When a neutral Sn-on-Ti antisite in Ti3SnH [Pm-3m] (35-atom cell, from the pure elements) is calculated with PBEsol, the formation energy E_f is 0.76 eV.
When sigma-nickel pyrophosphate(010) (d_slab = 4.9 Å) is calculated with PBEsol (remark: not the ground state), the E_vac − E_VBM is 6.44 eV.
We ran HSE06 on orthorhombic Pd2YSi [Pnma] (remark: doubtful: it includes the strain energy of another functional's geometry) and found that its ΔHf is -1.15 eV per atom.
We ran LDA on Li2TaNbO6 [Pmm2] and found that its calculated largest gap near EF is 1.875 eV and its calculated energy of the lowest unoccupied state relative to the highest occupied state is 1.875 eV.
We ran r2SCAN+D3(BJ) on a neutral vacancy on the S sublattice (V_S) (site 5 of 7) in trigonal Sn3TaS7Se [P3m1] (simulation box of 36 atoms) and found that its average nearest-neighbor outward relaxation at the defect site is 0.025 Å and its largest displacement of a host atom is 0.695 Å.
When monoclinic TlCsF2(001) [C2/m] (d_slab = 16.2 Å) is calculated with HSE06, the E_vac − E_VBM is 6.27 eV.
We ran PBEsol on rhombohedral Ga3Ni4Mg(10-10) [R-3m] (d_slab = 5.9 Å) and found that its work function is 4.21 eV.
When tetragonal Pt8Ir(110) [I4/mmm] (d_slab = 5.9 Å) is calculated with HSE06, the calculated bandgap is 0.00 eV.
We ran PBEsol on a neutral O interstitial (O_i) in orthorhombic potassium difluorophosphate [Pnma] (vs. pure elements, 24 atoms/cell) and found that its formation energy E_f is 1.69 eV.
When Pd substituting for Ni in Pt3NiCuAl3 [R3] (1 in 4) is calculated with SevenNet-l3i5 (machine-learned potential), the substitution energy E_sub is -0.46 eV.
When an In-for-Mg substitution (In_Mg) in tetragonal HfSc3Mg2 [P4/mmm] (1 out of 8) is calculated with HSE06, the substitution energy E_sub is -1.13 eV.
When orthorhombic potassium hydrosulfide(100) [Cmcm] (d_slab = 7.0 Å) is calculated with HSE06, the calculated smallest valence-to-conduction band gap at the same k-point is 4.040 eV.
When the (110) surface of stishovite (SiO2) [P42/mnm] (8.9 Å film) is calculated with r2SCAN, the E_vac − E_VBM is 8.07 eV. In experiments on SiO2 (amorphous), the ionisation energy is 9.4 eV.
When a Pb-for-Pt substitution (Pb_Pt) in fluorite-type Sn2Pt [Fm-3m] (1 out of 8) is calculated with OFR2 (remark: doubtful), the density of states within about 0.4 eV of the Fermi energy is 0.502 states/eV per atom.
We ran PBEsol on an In-for-Ga substitution (In_Ga) in tetragonal GaZnAu2Sr [I-4m2] (1 out of 5) and found that its density of states within about 0.4 eV of the Fermi energy is 0.463 states/eV per atom.
We ran r2SCAN on Co4Ni [I4/m] and found that its incompressibility is 214 GPa.